Calculated properties

Formula; Space group; Theory; Result; experimental value
Al2TaNbO8; Cm; DFT (PBE); "crystallographic density Dx 5.141 g cm⁻³; average nearest-neighbor distance 1.845 Å; length of lattice vector a 16.18 Å; cell length b 3.610 Å; lattice parameter c 5.040 Å; conventional unit cell angle β 90.05 deg"; -
orthorhombic BaSc₂ZrO₆; Pmc2₁, orthorhombic; DFT (PBEsol); "crystallographic density Dx 5.466 g cm⁻³; average nearest-neighbor distance 2.128 Å; length of lattice vector a 8.199 Å; cell length b 5.417 Å; lattice parameter c 5.670 Å; average distance from Zr to its 8 nearest neighbors 2.267 Å"; -
rhombohedral ScGaO₃; R3c, rhombohedral; DFT (PBE); "crystallographic density Dx 4.902 g cm⁻³; average nearest-neighbor distance 1.980 Å; length of lattice vector a 5.229 Å; lattice parameter c 13.96 Å; average distance from Ga to its 6 nearest neighbors 2.053 Å"; -
orthorhombic TaW₂ZrSe₈; Pmm2, orthorhombic; r2SCAN+D3(BJ); "crystallographic density Dx 7.996 g cm⁻³; average nearest-neighbor distance 2.562 Å; length of lattice vector a 3.416 Å; cell length b 12.95 Å; lattice parameter c 5.971 Å; average distance from Se to its 3 nearest neighbors 2.589 Å"; -
tetragonal ordered NaTa₀.₅Nb₀.₅O₃; P4/m, tetragonal; DFT (PBEsol); "crystallographic density Dx 5.816 g cm⁻³; average nearest-neighbor distance 2.081 Å; length of lattice vector a 5.479 Å; lattice parameter c 3.954 Å; average distance from Ta to its 6 nearest neighbors 1.980 Å; average distance from Nb to its 6 nearest neighbors 1.975 Å"; -
monoclinic ordered Hf₀.₅Ti₀.₅; C2/m, monoclinic; DFT (PBE); "crystallographic density Dx 9.418 g cm⁻³; average nearest-neighbor distance 2.975 Å; length of lattice vector a 11.04 Å; cell length b 3.101 Å; lattice parameter c 5.286 Å; conventional unit cell angle β 118.1 deg"; -
monoclinic TaVNb₂Se₁₀; Pm, monoclinic; DFT (PBEsol); "crystallographic density Dx 5.360 g cm⁻³; average nearest-neighbor distance 2.395 Å; length of lattice vector a 6.103 Å; cell length b 3.866 Å; lattice parameter c 15.86 Å; conventional unit cell angle β 90.81 deg"; -
rhombohedral ScIn₆GaO₁₂; R3, rhombohedral; DFT (PBEsol); "crystallographic density Dx 6.755 g cm⁻³; average nearest-neighbor distance 2.077 Å; length of lattice vector a 5.429 Å; lattice parameter c 28.77 Å; average distance from Ga to its 6 nearest neighbors 2.042 Å; average distance from Sc to its 6 nearest neighbors 2.121 Å"; -
orthorhombic HfSc₅FeSb₂; Amm2, orthorhombic; DFT (PBEsol); "crystallographic density Dx 6.245 g cm⁻³; average nearest-neighbor distance 2.775 Å; length of lattice vector a 3.773 Å; cell length b 13.06 Å; lattice parameter c 7.581 Å; average distance from Sc to its 2 nearest neighbors 2.757 Å"; -
tetragonal LuScAu₂Sn₂; P4̄m2, tetragonal; DFT (PBE); "crystallographic density Dx 9.890 g cm⁻³; average nearest-neighbor distance 2.844 Å; average distance from Sc to its 4 nearest neighbors 2.826 Å; average distance from Lu to its 4 nearest neighbors 2.879 Å"; -
hexagonal Al₅BN₆; P6̄2m, hexagonal; rVV10; "crystallographic density Dx 2.611 g cm⁻³; average nearest-neighbor distance 1.702 Å; length of lattice vector a 5.277 Å; lattice parameter c 6.058 Å; average distance from B to its 3 nearest neighbors 1.524 Å; average distance from Al to its 3 nearest neighbors 1.811 Å"; -
monoclinic RuPd₂NiSi₈; Cm, monoclinic; DFT (PBEsol); "crystallographic density Dx 5.597 g cm⁻³; average nearest-neighbor distance 2.385 Å; length of lattice vector a 13.14 Å; cell length b 3.916 Å; lattice parameter c 6.969 Å; conventional unit cell angle β 98.76 deg"; -
monoclinic ordered Hf₀.₂₅Zr₀.₂₅Ti₀.₅O₂; Pm, monoclinic; DFT (PBEsol); "crystallographic density Dx 3.717 g cm⁻³; average nearest-neighbor distance 1.893 Å; length of lattice vector a 6.131 Å; cell length b 3.851 Å; lattice parameter c 9.336 Å; conventional unit cell angle β 90.03 deg"; -
trigonal Nb₈CN₇; P3̄m1, trigonal; DFT (PBE); "crystallographic density Dx 8.230 g cm⁻³; average nearest-neighbor distance 2.209 Å; length of lattice vector a 5.994 Å; lattice parameter c 5.533 Å; average distance from N to its 6 nearest neighbors 2.217 Å; average distance from C to its 6 nearest neighbors 2.206 Å"; -
monoclinic ordered InTe₀.₇₅S₀.₂₅; Pm, monoclinic; PBE+D3(BJ); "crystallographic density Dx 5.481 g cm⁻³; average nearest-neighbor distance 2.730 Å; length of lattice vector a 7.286 Å; cell length b 4.217 Å; lattice parameter c 8.952 Å; conventional unit cell angle β 105.7 deg"; -
ilmenite MgSnO₃; -; r2SCAN meta-GGA; "crystallographic density Dx 5.623 g cm⁻³; average nearest-neighbor distance 2.040 Å; length of lattice vector a 5.267 Å; lattice parameter c 14.09 Å; average distance from Mg to its 6 nearest neighbors 2.122 Å"; a = 5.234 Å (rhombohedral)
Mo2CuNiAl8; P4/mmm; DFT (PBEsol); "crystallographic density Dx 4.280 g cm⁻³; average nearest-neighbor distance 2.540 Å; length of lattice vector a 6.104 Å; lattice parameter c 5.519 Å; average distance from Cu to its 10 nearest neighbors 2.627 Å; average distance from Ni to its 10 nearest neighbors 2.575 Å"; -
monoclinic ordered Al₀.₈₇₅In₀.₁₂₅P₀.₅As₀.₂₅Sb₀.₂₅; Cm, monoclinic; DFT (PBEsol); "crystallographic density Dx 3.594 g cm⁻³; average nearest-neighbor distance 2.427 Å; length of lattice vector a 14.07 Å; cell length b 8.121 Å; lattice parameter c 8.126 Å; conventional unit cell angle β 125.2 deg"; -
In5AlAs6; Pmm2; r2SCAN meta-GGA; "crystallographic density Dx 5.297 g cm⁻³; average nearest-neighbor distance 2.579 Å; length of lattice vector a 4.267 Å; cell length b 12.82 Å; lattice parameter c 6.022 Å; average distance from As to its 4 nearest neighbors 2.614 Å"; -
monoclinic ordered Zn₃Al₁.₅Ga₀.₅O₆; Pm, monoclinic; DFT (PBE); "crystallographic density Dx 5.008 g cm⁻³; average nearest-neighbor distance 1.952 Å; length of lattice vector a 5.487 Å; cell length b 3.168 Å; lattice parameter c 14.14 Å; conventional unit cell angle β 97.44 deg"; -
monoclinic As₂SSeCl₂; P2₁/m, monoclinic; PBE+D3(BJ); "crystallographic density Dx 4.008 g cm⁻³; average nearest-neighbor distance 2.481 Å; length of lattice vector a 7.738 Å; cell length b 3.658 Å; lattice parameter c 9.714 Å; conventional unit cell angle β 90.90 deg"; -
Pt6Si2Ge; P-6; DFT (PBEsol); "crystallographic density Dx 16.39 g cm⁻³; average nearest-neighbor distance 2.461 Å; length of lattice vector a 6.543 Å; lattice parameter c 3.551 Å; average distance from Ge to its 9 nearest neighbors 2.654 Å; average distance from Si to its 9 nearest neighbors 2.533 Å"; -
orthorhombic ordered PbGeS₀.₅Se₀.₅Te; Pmm2, orthorhombic; DFT (PBE); "crystallographic density Dx 6.575 g cm⁻³; average nearest-neighbor distance 2.845 Å; length of lattice vector a 4.215 Å; cell length b 6.159 Å; lattice parameter c 9.008 Å; average distance from Pb to its 6 nearest neighbors 3.098 Å"; -
orthorhombic Ba₂YScSe₅; Cmc2₁, orthorhombic; r2SCAN meta-GGA; "crystallographic density Dx 4.989 g cm⁻³; average nearest-neighbor distance 2.834 Å; length of lattice vector a 4.361 Å; cell length b 17.79 Å; lattice parameter c 13.79 Å; average distance from Sc to its 4 nearest neighbors 2.642 Å"; -